{"formula": "alpha-TiNI", "sg": "Pmmn", "case": "N vacancy", "xc": "r²SCAN+rVV10 with HSE06 band edges", "remark": "further charges may be stable", "number of unpaired electrons per defect of charge +3": 0.00, "number of unpaired electrons per defect of charge +2": 1, "number of unpaired electrons per defect of charge +1": 0.00}
{"formula": "Al3YN4", "sg": "Cm", "case": "substitutional Zr on the Y site", "xc": "r²SCAN with HSE06 band edges", "remark": "further charges may be stable", "number of unpaired electrons per defect of charge +1": 0.00, "number of unpaired electrons per defect of charge 0": 1}
{"formula": "thortveitite (Sc2Si2O7)", "case": "Si vacancy defect", "xc": "r²SCAN with HSE06 band edges", "remark": "further charges may be stable", "number of unpaired electrons per defect of charge +1": 1, "number of unpaired electrons per defect of charge 0": 0.00, "number of unpaired electrons per defect of charge -2": 0.00, "number of unpaired electrons per defect of charge -4": 0.00}
{"formula": "BaLa2PtO5", "sg": "P4/mbm", "case": "Pt on La's site", "xc": "r²SCAN with HSE06 band edges", "number of unpaired electrons per defect of charge +1": 0.00, "number of unpaired electrons per defect of charge 0": 1, "number of unpaired electrons per defect of charge -1": 0.00, "number of unpaired electrons per defect of charge -2": 1, "number of unpaired electrons per defect of charge -3": 0.00}
{"formula": "beta-PbO", "sg": "Pbcm", "case": "substitutional Co on the Pb site", "xc": "r²SCAN+rVV10 with HSE06 band edges", "number of unpaired electrons per defect of charge +2": 3, "number of unpaired electrons per defect of charge +1": 2, "number of unpaired electrons per defect of charge 0": 3, "number of unpaired electrons per defect of charge -1": 2}
{"formula": "monoclinic AgSbS2", "sg": "C2/c", "case": "S antisite on the Sb site", "xc": "r²SCAN with HSE06 band edges", "number of unpaired electrons per defect of charge +1": 0.00, "number of unpaired electrons per defect of charge 0": 1, "number of unpaired electrons per defect of charge -1": 0.00}
{"formula": "FeSi4As4", "sg": "P1", "case": "O on As's site, site 1a at 0.76 0.66 0.57", "xc": "r²SCAN with HSE06 band edges", "number of unpaired electrons per defect of charge +1": 0.00, "number of unpaired electrons per defect of charge 0": 1, "number of unpaired electrons per defect of charge -1": 0.00}
{"formula": "NbGaO4", "sg": "C2/m", "case": "substitutional Cl on the O site, Wyckoff position 4i (0.14, 0, 0.02)", "xc": "r²SCAN with HSE06 band edges", "remark": "further charges may be stable", "number of unpaired electrons per defect of charge +1": 0.00, "number of unpaired electrons per defect of charge 0": 1}
{"formula": "Y2TeSe2", "sg": "Immm", "case": "Te on Se's site", "xc": "r²SCAN+rVV10 with HSE06 band edges", "number of unpaired electrons per defect of charge +1": 1, "number of unpaired electrons per defect of charge 0": 0.00}
{"formula": "spinel MgY2S4", "case": "Mg self-interstitial", "xc": "r²SCAN with HSE06 band edges", "remark": "further charges may be stable", "number of unpaired electrons per defect of charge +2": 0.00, "number of unpaired electrons per defect of charge +1": 1}
{"formula": "Tm4O7BCl", "sg": "P21/c", "case": "Cl antisite on the O site, on the 4e position, fractional coordinates 0.18, 0.12, 0.28", "xc": "r²SCAN with HSE06 band edges", "number of unpaired electrons per defect of charge +1": 0.00, "number of unpaired electrons per defect of charge 0": 1, "number of unpaired electrons per defect of charge -1": 0.00}
{"formula": "As2Se3", "sg": "P-1", "case": "substitutional Ge on the As site, Wyckoff position 2i (0.06, 0.13, 0.16)", "xc": "r²SCAN+rVV10 with HSE06 band edges", "remark": "further charges may be stable", "number of unpaired electrons per defect of charge 0": 1, "number of unpaired electrons per defect of charge -1": 0.00}
{"formula": "sillenite-type TiBi12O20", "case": "Bi vacancy defect", "xc": "r²SCAN with HSE06 band edges", "number of unpaired electrons per defect of charge +2": 1, "number of unpaired electrons per defect of charge +1": 2, "number of unpaired electrons per defect of charge 0": 1, "number of unpaired electrons per defect of charge -1": 0.00, "number of unpaired electrons per defect of charge -3": 0.00}
{"formula": "C10H18N2O8Zn", "sg": "P21/c", "case": "H vacancy defect, on the 4e position, fractional coordinates 0.16, 0.24, 0.94", "xc": "r²SCAN+rVV10 with HSE06 band edges", "number of unpaired electrons per defect of charge +1": 0.00, "number of unpaired electrons per defect of charge 0": 1, "number of unpaired electrons per defect of charge -1": 0.00}
{"formula": "Zn2SiO4-III", "sg": "Pnma", "case": "Eu on Zn's site", "xc": "r²SCAN with HSE06 band edges", "number of unpaired electrons per defect of charge +1": 6, "number of unpaired electrons per defect of charge 0": 7}
{"formula": "CaZnC2O6", "sg": "R-3", "case": "Ca self-interstitial", "xc": "r²SCAN with HSE06 band edges", "remark": "further charges may be stable", "number of unpaired electrons per defect of charge +2": 0.00, "number of unpaired electrons per defect of charge +1": 1, "number of unpaired electrons per defect of charge 0": 0.00}
{"formula": "fresnoite (TiBa2Si2O8)", "case": "substitutional P on the Si site", "xc": "r²SCAN with HSE06 band edges", "remark": "further charges may be stable", "number of unpaired electrons per defect of charge +1": 0.00, "number of unpaired electrons per defect of charge 0": 1, "number of unpaired electrons per defect of charge -1": 0.00}
{"formula": "YMgAlSe4", "sg": "Imma", "case": "Y vacancy", "xc": "r²SCAN+rVV10 with HSE06 band edges", "number of unpaired electrons per defect of charge -1": 0.00, "number of unpaired electrons per defect of charge -2": 1}
{"formula": "La2SiO5", "sg": "C2/c", "case": "substitutional Cl on the O site, on the 4e position, fractional coordinates 0, 0.25, 0.25", "xc": "r²SCAN with HSE06 band edges", "remark": "further charges may be stable", "number of unpaired electrons per defect of charge +1": 0.00, "number of unpaired electrons per defect of charge 0": 1}
{"formula": "GaInZnO4", "sg": "R3m", "case": "substitutional La on the Ga site", "xc": "r²SCAN with HSE06 band edges", "number of unpaired electrons per defect of charge +1": 1, "number of unpaired electrons per defect of charge 0": 0.00}
{"formula": "ZnAg2SiSe4", "sg": "I-4", "case": "substitutional Al on the Si site", "xc": "r²SCAN with HSE06 band edges", "number of unpaired electrons per defect of charge 0": 1, "number of unpaired electrons per defect of charge -1": 0.00}
{"formula": "AlCu2BS4", "sg": "I-4", "case": "substitutional Si on the Al site", "xc": "r²SCAN with HSE06 band edges", "number of unpaired electrons per defect of charge +1": 0.00, "number of unpaired electrons per defect of charge 0": 1, "number of unpaired electrons per defect of charge -1": 0.00}
{"formula": "AgIn5Se8", "sg": "P-42m", "case": "Ni on In's site, site 1b at 0.5 0.5 0.5", "xc": "r²SCAN+rVV10 with HSE06 band edges", "remark": "further charges may be stable", "number of unpaired electrons per defect of charge -1": 2}
{"formula": "Zn3SeS2", "sg": "Cc", "case": "S self-interstitial", "xc": "r²SCAN with HSE06 band edges", "number of unpaired electrons per defect of charge +1": 1, "number of unpaired electrons per defect of charge 0": 0.00, "number of unpaired electrons per defect of charge -2": 0.00}